DFT results

Task: estimate the r²SCAN+rVV10 result for monoclinic thallium protactinium vanadium telluride Tl<sub>3</sub>PaV<sub>2</sub>Te<sub>6</sub> (C2/m).
Answer: formation energy per atom -0.64 eV atom⁻¹

Q: What does r²SCAN+rVV10 give for orthorhombic strontium antimonide SrSb<sub>2</sub> (Pnma)?
A: The Fermi-level DOS including spin-orbit effects is 0.13 per eV per atom.

Q: What does r²SCAN+U+rVV10 give for TlCr2Cl6 (P21/m)?
A: The Fermi-level DOS including spin-orbit effects is 0.29 per eV per atom.

Task: estimate the r²SCAN result for monoclinic tungsten molybdenum nickel phosphide WMoNiP<sub>3</sub> (C2/m).
Answer: unscreened free-electron (Drude) plasma energy 2.65 eV, smallest eigenvalue of the unscreened plasma frequency tensor 2.28 eV, lowest plasmon energy 22.91 eV, solar absorptivity of the opaque material 46 %, VLT (10 nm film) 21 % and energy width ΔE of the hyperbolic window 0.00 eV

Task: estimate the r²SCAN result for Hf4Fe3Ni (Pmmm).
Answer: V<sub>zz</sub>(Ni) -0.59 ×10²¹ V/m², η of the EFG at Ni 0.52, Ni quadrupolar coupling constant C<sub>Q</sub> (absolute value) 2.33 MHz and highest zero-field quadrupole resonance frequency of the Ni nuclei 1.22 MHz

Q: What does r²SCAN+rVV10 give for triclinic Co(C<sub>2</sub>H<sub>8</sub>N<sub>2</sub>)(C<sub>2</sub>O<sub>4</sub>) (P-1)?
A: The nitrogen 2p occupation number per atom is 4.1, the occupied N 2p band centre relative to the VBM is -6.11 eV, the hydrogen 1s occupation number per atom is 0.6, the occupied H 1s band centre relative to the VBM is -6.57 eV, the cobalt 3d occupation number per atom is 7.2 and the occupied Co 3d band centre relative to the VBM is -1.76 eV.

Q: What does r²SCAN+U give for monoclinic Li<sub>3</sub>MnSiO<sub>4</sub>(CO<sub>3</sub>) (P2<sub>1</sub>/m)?
A: The manganese 3d occupation number per atom is 4.9, the occupied Mn 3d band centre relative to the VBM is -3.50 eV, the silicon 3p occupation number per atom is 0.9, the occupied Si 3p band centre relative to the VBM is -4.82 eV, the carbon 2p occupation number per atom is 1.4 and the occupied C 2p band centre relative to the VBM is -6.58 eV.

Q: What does r²SCAN give for CsNH2SO3 (Pnma)?
A: The N quadrupolar coupling constant C<sub>Q</sub> (absolute value) is 4.47 MHz, the highest zero-field quadrupole resonance frequency of the N nuclei is 3.68 MHz, the V<sub>zz</sub>(H) is 3.38 ×10²¹ V/m², the η of the EFG at H is 0.16, the H quadrupolar coupling constant C<sub>Q</sub> (absolute value) is 0.234 MHz and the highest zero-field quadrupole resonance frequency of the H nuclei is 0.185 MHz.